Calculated properties

α-cristobalite SiO₂(101) at a hydroxyl coverage of 4.9 nm⁻² (one OH per silanol Si), reaction O-AlMeCl* + N2H4 → O-AlCl(NHNH2)* + CH4 (co-reactant's ligand exchange; following O-H* + AlMe2Cl → O-AlMeCl* + CH4; the grafted Al is bonded to one O and one OH of the surface), 1.63 nm² supercell | HSE06-D3(BJ)//r²SCAN+rVV10 with a ωB97M-V cluster correction (remark: not checked against measurements) | overall reaction energy ΔE (isolated reactants → isolated products) -0.76 eV | energy of reaction with all products still adsorbed, relative to the isolated reactants -0.94 eV | ΔE_des (gaseous product) 0.18 eV
BH₃(ads) → BH₂(ads) + H(ads) on Ir(111) at a B precoverage of 21.3 nm⁻², surface cell area 1.03 nm² | optB88-vdW//rev-vdW-DF2 (remark: not checked against measurements; the surface itself rearranges; the layer rearranges into a higher form than its reference, and a lower one may exist; the search may have missed a lower arrangement of the layer) | surface reaction energy ΔE, each adsorbate in its own cell -0.90 eV
amorphous SiOCN with 11% H (modelled as Si40O40N18C10H14), reaction Si-O + CH3OH → Si-OCH3 + H-O of one molecule with one Si-O bond, at one 1.63 Å bond picked for a low transition state, with the attacked Si bonded to 4 O, and the leaving O to 2 Si at an angle of 144° to the bond | r²SCAN+rVV10 (remark: this method missed its lab check on reaction energies; the glass is a bond-switching model) | overall reaction energy from the free gas molecule and guest-free glass to the product (negative if downhill) -0.84 eV
CH₂C(CH₂)N* dissociation into CH₂CN* and CH₂* on the Hf/N-terminated HfN(100) surface | r²SCAN+rVV10//rev-vdW-DF2 (remark: not checked against measurements) | surface reaction energy ΔE, each adsorbate in its own cell 0.61 eV
decomposition of adsorbed Si(CH₃)₃(OC(CH₃)(CHC(CH₃)(O))) to adsorbed acetylacetonate and adsorbed Si(CH₃)₃ on Ni(111), acac: acetylacetonate | optB88-vdW//rev-vdW-DF2 (remark: not checked against measurements) | surface reaction energy ΔE, each adsorbate in its own cell 0.30 eV
NH₃* + O* → NH₂* + OH* on Rh(111) predosed to 9.9 O per nm², surface cell area 1.01 nm² | r²SCAN+rVV10//rev-vdW-DF2 (remark: not checked against measurements; the layer rearranges into a higher form than its reference, and a lower one may exist; the search may have missed a lower arrangement of the layer; the slab's lower magnetic state isn't used) | surface reaction energy ΔE, each adsorbate in its own cell 0.78 eV
the reaction Si3H8* → SiH3SiHSiH3* + H* on Ru/Si-terminated CsCl-type RuSi(110) precovered with 6.2 CO per nm², 0.97 nm² cell | optB88-vdW//rev-vdW-DF2 (remark: not checked against measurements; it may split as it lands; an adsorbed state may be short-lived) | surface reaction energy ΔE, each adsorbate in its own cell -0.13 eV
otherwise clean Si0.5Ge0.5(001)-2×1, strained to the lattice of Si (−2.0%), reaction BH2* → BH* + H* (decomposition of an adsorbed fragment; the group's H moves to a surface Si atom that is three or more bonds from its site, and its B atom bonds to a surface Si atom that is two bonds from its site) at the two atoms of one dimer (Si-BH2 and Si-H), 2.36 nm² cell | r²SCAN+rVV10 (remark: not checked against measurements; a state with two lone dangling bonds may have a lower, spin-polarized form; one random arrangement of the alloy; the surface rearranged as it relaxed) | energy of reaction -0.43 eV